formula	symmetry	functional	result
anti-PbCl2-type caesium selenide	-	r2SCAN + SOC	spin-orbit-induced spin splitting in the valence band 0.00 meV; linear spin-splitting coefficient for holes 0.00 eV Å; conduction-band spin splitting 0.00 meV; conduction-band spin-splitting constant α 0.00 eV Å
C4H9NOS2	P-1	r2SCAN + SOC	spin-orbit-induced spin splitting in the valence band 0.00 meV; linear spin-splitting coefficient for holes 0.00 eV Å; conduction-band spin splitting 0.00 meV; conduction-band spin-splitting constant α 0.00 eV Å
Cd2TeSe	P3m1	r2SCAN + SOC	spin-orbit-induced spin splitting in the valence band 0.00 meV; conduction-band spin splitting 0.00 meV; conduction-band spin-splitting constant α 0.16 eV Å
KLiRhF5	C2/c	r2SCAN + SOC	spin-orbit-induced spin splitting in the valence band 0.00 meV; linear spin-splitting coefficient for holes 0.00 eV Å; conduction-band spin splitting 0.00 meV; conduction-band spin-splitting constant α 0.00 eV Å